Computed values

Q: What does r²SCAN+rVV10 give for a (110)-oriented surface of orthorhombic BaPtSe2 (space group Cmcm)?
A: The surface energy σ is 0.5 J/m².

Q: What does r2SCAN give for a (201)-oriented surface of triclinic Ca2Zr3O8 (space group P-1) (remark: perhaps lowered by a distortion)?
A: The surface energy σ is 1.0 J/m².

Q: What does LDA give for a (10-17)-oriented surface of rhombohedral ErNiAl4Ge2 (space group R-3m) (nonmagnetic calculation)?
A: The surface energy σ is 1.3 J/m².

Q: What does r2SCAN give for the (111) surface of Fe2ZrSi (space group Fm-3m) (no spin) (remark: may be polar)?
A: The surface energy σ is 3.2 J/m².

Task: estimate the r2SCAN result for the (10-1) surface of Rb11Hg(COS)(OCN)11 (space group P1).
Answer: surface energy σ 0.2 J/m²

Task: estimate the r2SCAN result for a (110)-oriented surface of monoclinic LiSb3O8 (space group P21/c) (remark: may be polar).
Answer: surface energy σ 1.5 J/m²

Q: What does r2SCAN give for a (111)-oriented surface of tetragonal Be20PoS19 (space group I-4)?
A: The surface energy σ is 0.9 J/m².

Q: What does r2SCAN give for a (101)-oriented surface of triclinic In7Ga8Al16IrO48 (space group P1)?
A: The surface energy σ is 0.9 J/m².

Q: What does r²SCAN+rVV10 give for the (0001) surface of ScGaS3 (space group P31c) (remark: may be polar)?
A: The surface energy σ is 0.2 J/m².

Task: estimate the r2SCAN result for the (20-1) surface of Cs3K9B24O40Br4 (space group Cm) (remark: may be polar).
Answer: surface energy σ 0.6 J/m²

Q: What does r2SCAN give for a (310)-oriented surface of orthorhombic Zr8C5O4 (space group Immm)?
A: The surface energy σ is 1.5 J/m².

Q: What does r²SCAN+rVV10 give for a (10-14)-oriented surface of rhombohedral BiPt2P7F24 (space group R3m)?
A: The surface energy σ is 0.1 J/m².

Task: estimate the r2SCAN result for a (2-1-16)-oriented surface of rhombohedral Pt7RhO15Cl (space group R3).
Answer: surface energy σ 1.4 J/m²

Task: estimate the r2SCAN result for a (001)-oriented surface of tetragonal Pb19SnO20 (space group P4).
Answer: surface energy σ 0.1 J/m²

Task: estimate the r2SCAN result for a (130)-oriented surface of clinopyroxene magnesium metagermanate (space group C2/c).
Answer: surface energy σ 1.1 J/m²

Task: estimate the r2SCAN result for a (01-11)-oriented surface of trigonal Sr2SeF2 (space group P-3m1).
Answer: surface energy σ 0.4 J/m²